Simulation summary

We ran r2SCAN+rVV10 on CsAsSe$_2$ (space group #14) and found that its bulk modulus is 16 GPa.